Crystal  Case  Method  Remark  Reaction energy of the ligand uptake step [eV]
clean (111) surface of bixbyite In2O3  reaction In(acac)* + Hacac(g) → In(acac)2* + H* (on O) at a top In atom (originally bonded to 5 O), 1.78 nm² surface cell  HSE06-D3(BJ)//r2SCAN+rVV10  not checked against measurements; a state may be metastable  -1.08
β-ZrF4(100) with one added ZrF4 unit  reaction ZrCl3* + F* + SiCl4(g) → ZrCl4* + SiFCl3(g) at the added Zr atom (originally bonded to 6 F), 1.54 nm² cell  r2SCAN+rVV10  not checked against measurements; a state may be metastable  -0.02
Cl-terminated m-HfO2(-111) (9.2 Cl nm⁻²)  reaction Hf* + Cl* + HCOOH(g) → Hf(HCOO)* + HCl(g) at a top Hf atom (originally bonded to 4 O and 3 Cl), 1.31 nm² surface cell  rev-vdW-DF2//r2SCAN+rVV10  not checked against measurements; a state may be metastable; includes the strain of a crowded layer; may include a rearrangement of the surface  -0.97
(100) surface of β-ZrF4  reaction Zr* + CO(g) → Zr(CO)* at a top Zr atom (originally bonded to 6 F), 1.54 nm² surface cell  HSE06-D3(BJ)//r2SCAN+rVV10  not checked against measurements  -0.41
bare rutile-phase TiO2(110) slab  reaction Ti(acac)3* + Hacac(g) → Ti(acac)4* + H* (on O) at a top Ti atom (originally bonded to 5 O), 1.15 nm² surface cell  r2SCAN+rVV10  not checked against measurements; a state may be metastable; crowded by its periodic images; sensitive to the slab's thickness  -0.32
(11-20)-oriented α-AlF3  reaction Al* + F* + Hacac(g) → Al(acac)* + HF(g) at a top Al atom (originally bonded to 5 F), 1.39 nm² surface cell  rev-vdW-DF2//r2SCAN+rVV10  not checked against measurements  -1.31
amorphous GaF3  reaction Ga(acac)2* + F* + Sn(acac)2(g) → Ga(acac)3* + SnF(acac)(g) at a top Ga atom (originally bonded to 5 F), 1.39 nm² cell  HSE06-D3(BJ)//r2SCAN+rVV10  not checked against measurements; a state may be metastable; crowded by its periodic images; one site of one small amorphous model  -0.08
adatom-bearing Mo(110)  reaction Mo(acac)2* + Hacac(g) → Mo(acac)3* + 0.5 H2(g) at the added Mo atom (originally bonded to 4 Mo), 1.75 nm² surface cell  r2SCAN+rVV10  not checked against measurements; a state may be metastable  -2.16
sixfold-coordinated site on ScF3(100)  reaction Sc* + F* + HCl(g) → ScCl* + HF(g) at a top Sc atom (originally bonded to 6 F), 1.62 nm² surface cell  HSE06-D3(BJ)//r2SCAN+rVV10  not checked against measurements  0.04
bare β-Ga2O3(010)  reaction Ga(acac)* + Hacac(g) → Ga(acac)2* + H* (on O) at a top Ga atom (originally bonded to 3 O), 1.37 nm² cell  r2SCAN+rVV10  not checked against measurements; a state may be metastable; crowded by its periodic images; the surface is metastable, as it has a lower form  -2.87
(100) HfF4  reaction Hf* + TMEDA(g) → Hf(TMEDA)* (TMEDA = tetramethylethylenediamine) at a top Hf atom (originally bonded to 6 F), 1.52 nm² surface cell  HSE06-D3(BJ)//r2SCAN+rVV10  not checked against measurements  -1.66
(010) YF3  reaction Y* + F* + CH3OH(g) → Y(OCH3)* + HF(g) at a top Y atom (originally bonded to 8 F), 1.66 nm² surface cell  rev-vdW-DF2//r2SCAN+rVV10  not checked against measurements  0.50